Sn_Ga-F complex near the a-HfO2/a-InGaZnO4 interface, z = 1.1 Å into amorphous InGaZnO4, with z = 0 at interface 1
functional: HISS
remark: one site in one model; a lower state of another sort isn't counted; the passivant doesn't stay bonded at the defect; includes a wider rearrangement of the stack; not checked against measurements
reaction energy for defect passivation using F2 molecules as source or sink of atoms, Fermi level at the middle of the amorphous InGaZnO4 band gap (exothermic negative): -2.51 eV
energy of reaction for passivation from HF with 1/2 H2 given off, Fermi energy at midgap of amorphous InGaZnO4 (negative = exothermic): 0.53 eV

As vacancy with extra F near the In-terminated InAs(001)/Al2O3 interface, 2.0 Å into the InAs from interface 1, its upper cation-terminated (001) face against Al2O3
functional: HSE06
remark: one site in one model; includes a wider rearrangement of the stack; the defect moves or rebonds away from this site; its depth differs with its charge; not checked against measurements
E_pass (vs. F2 molecules, EF at InAs midgap, exothermic if negative): -3.27 eV
passivation energy E_pass (HF in, 1/2 H2 out, negative = exothermic) at midgap Fermi level of InAs: -0.37 eV

O vacancy with extra F near the Ga-terminated GaAs(001)/Al2O3 interface, 0.1 Å into the amorphous Al2O3 from interface 1, the upper cation-terminated (001) face of GaAs against Al2O3
functional: HISS
remark: one site in one model; includes a wider rearrangement of the stack; a lower structure may be missing; not checked against measurements
E_pass (vs. F2 molecules, EF at GaAs midgap, exothermic if negative): -3.89 eV
passivation energy E_pass (HF in, 1/2 H2 out, negative = exothermic) at midgap Fermi level of GaAs: -0.85 eV

O dangling bond (backed by one Si) with added F near the interface of SiO2 on Si(001) (model 3), z = 5.4 Å into amorphous SiO2, with z = 0 at interface 1
functional: HISS
remark: one site in one model; the site was built around H, so may be tight; a lower structure may be missing; the passivant doesn't stay bonded at the defect; the defect moves or rebonds away from this site; not checked against measurements
energy of passivation with F2 molecules as the source or sink of atoms (EF midway between the Si VBM and CBM, negative if exothermic): -1.70 eV
energy of passivation by HF with elimination of 1/2 H2 (EF midway between the Si VBM and CBM, negative if exothermic): 1.34 eV

•N≡Ga3 dangling bond with an added F, near the interface of SiO2 on polar-face GaN, N-face GaN(000-1)/SiO2, interface no. 2, 1.1 Å on the GaN side
functional: HISS
remark: one site in one model; the site was built around H, so may be tight; a lower structure may be missing; the passivant doesn't stay bonded at the defect; the defect moves or rebonds away from this site; not checked against measurements
E_pass (vs. F2 molecules, EF at GaN midgap, exothermic if negative): -1.18 eV
passivation energy E_pass (HF in, 1/2 H2 out, negative = exothermic) at midgap Fermi level of GaN: 1.86 eV

arsenic vacancy with 2 added fluorine atoms near the interface of Al2O3 on As-terminated In0.5Ga0.5As(001), depth 1.1 Å in the In0.5Ga0.5As, upper As-terminated (001) face against Al2O3, interface 1
functional: r²SCAN
remark: one site in one model; not checked against measurements
E_pass (vs. F2 molecules, EF at In0.5Ga0.5As midgap, exothermic if negative): -9.72 eV
passivation reaction energy (negative if exothermic) from 2 HF, releasing H2 (Fermi level at mid-gap of In0.5Ga0.5As): -4.09 eV

O vacancy with added F near the amorphous ZrO2/amorphous Al2O3 interface, z = 0.6 Å into amorphous ZrO2, with z = 0 at interface 1
functional: r²SCAN
remark: one site in one model; a lower structure may be missing; not checked against measurements
reaction energy for defect passivation using F2 molecules as source or sink of atoms, Fermi level at the middle of the amorphous ZrO2 band gap (exothermic negative): -4.41 eV
energy of reaction for passivation from HF with 1/2 H2 given off, Fermi energy at midgap of amorphous ZrO2 (negative = exothermic): -1.59 eV

V_N–F complex near the Si3N4/polar Al0.25Ga0.75N interface, 3.9 Å into Al0.25Ga0.75N from its metal-face (0001) plane, which forms interface 1 with Si3N4
functional: r²SCAN
remark: one site in one model; not checked against measurements
E_pass (vs. F2 molecules, EF at Al0.25Ga0.75N midgap, exothermic if negative): -4.20 eV
passivation energy E_pass (HF in, 1/2 H2 out, negative = exothermic) at midgap Fermi level of Al0.25Ga0.75N: -1.38 eV

complex of one nitrogen vacancy and 2 fluorine atoms near the interface of Al2O3 on GaN(0001), N-face GaN(000-1)/Al2O3, interface no. 2, 0.9 Å on the GaN side
functional: HSE06
remark: one site in one model; includes a wider rearrangement of the stack; its depth differs with its charge; not checked against measurements
E_pass (vs. F2 molecules, EF at GaN midgap, exothermic if negative): -7.21 eV
passivation reaction energy (negative if exothermic) from 2 HF, releasing H2 (Fermi level at mid-gap of GaN): -1.40 eV

O-vacancy–2F complex near the interface of a HfO2 overlayer on Ge(001), depth 0.4 Å into a-HfO2 above interface 1, the upper Ge(001) face
functional: HISS
remark: one site in one model; includes a wider rearrangement of the stack; not checked against measurements
energy of passivation with F2 molecules as the source or sink of atoms (EF midway between the Ge VBM and CBM, negative if exothermic): -8.94 eV
passivation reaction energy (negative if exothermic) from 2 HF, releasing H2 (Fermi level at mid-gap of Ge): -2.86 eV

V_O–F complex near the a-Al2O3/1L-MoS2 interface, z = 1.5 Å into amorphous Al2O3, with z = 0 at interface 1
functional: HSE06+D3(BJ)
remark: one site in one model; includes a wider rearrangement of the stack; a lower structure may be missing; not checked against measurements
ΔE of passivation with a F2 molecular reference at EF = E_midgap(1L MoS2), negative = exothermic: -4.31 eV
passivation reaction energy (negative if exothermic) from HF, releasing 1/2 H2 (Fermi level at mid-gap of monolayer MoS2): -1.40 eV